Task: estimate the DFT-r2SCAN result for LuNiO3 (lutetium nickelate) in Pnma.
Answer: magnetization M 0.20 μ_B/atom

Q: What does DFT-HSE06 give for Ba2Ga2O5 in Pbca?
A: The magnetization M is 0.00 μ_B/atom.

Q: What does r²SCAN+rVV10 give for Nb3Cl7 in Cmce?
A: The magnetization M is 0.00 μ_B/atom.

Task: estimate the DFT-r2SCAN result for Li5Sn in P6/mmm.
Answer: magnetization M 0.00 μ_B/atom

Task: estimate the DFT-r2SCAN result for SmFeAl4 in P21/m (remark: 4f moments left out).
Answer: magnetization M 0.00 μ_B/atom

Q: What does r²SCAN+rVV10 give for InTe5 in Cm?
A: The magnetization M is 0.00 μ_B/atom.

Task: estimate the DFT-r2SCAN result for Hf4C3N in C2/m.
Answer: magnetization M 0.00 μ_B/atom

Task: estimate the DFT-r2SCAN result for Ta4Nb4W in I4/mmm.
Answer: magnetization M 0.00 μ_B/atom

Task: estimate the r²SCAN+rVV10 result for Zn5Se4S in R3m.
Answer: magnetization M 0.00 μ_B/atom

Task: estimate the r²SCAN+rVV10 result for TlIn5S6 in P21/m.
Answer: magnetization M 0.00 μ_B/atom

Q: What does DFT-r2SCAN give for BaLaNb2O6 in Cmmm (remark: the magnetic order is undecided)?
A: The magnetization M is 0.00 μ_B/atom.

Task: estimate the DFT-r2SCAN result for CaTi3N4 in R-3m.
Answer: magnetization M 0.00 μ_B/atom

Q: What does DFT-r2SCAN give for Cu3In2 in P-3m1?
A: The magnetization M is 0.00 μ_B/atom.

Task: estimate the DFT-r2SCAN result for PdAuSb2 in P-3m1.
Answer: magnetization M 0.00 μ_B/atom

Task: estimate the DFT-r2SCAN result for AgSbTe in Pnma.
Answer: magnetization M 0.00 μ_B/atom

Task: estimate the DFT-r2SCAN result for Sr2Cu3O4Cl2 in I4/mmm (remark: the magnetic order is undecided).
Answer: magnetization M 0.09 μ_B/atom

Task: estimate the DFT-r2SCAN result for HfTa5Nb6 in Immm.
Answer: magnetization M 0.00 μ_B/atom

Q: What does DFT-r2SCAN give for LuHfN2 in R-3m?
A: The magnetization M is 0.00 μ_B/atom.

Q: What does r²SCAN+U give for K2NiF4-type SrLaCoO4 in I4mm?
A: The magnetization M is 0.00 μ_B/atom.

Task: estimate the DFT-r2SCAN result for AgSb2F12 (silver(II) hexafluoroantimonate) in P-1.
Answer: magnetization M 0.00 μ_B/atom

Q: What does r²SCAN+rVV10 give for Rb2S5 in P212121?
A: The magnetization M is 0.00 μ_B/atom.

Q: What does HSE06+D3 give for SnS in Pnma?
A: The magnetization M is 0.00 μ_B/atom.

Q: What does DFT-r2SCAN give for Li2ZnCl4 in Pnma?
A: The magnetization M is 0.00 μ_B/atom.

Q: What does DFT-r2SCAN give for Zr3SnO8 in P-1?
A: The magnetization M is 0.00 μ_B/atom.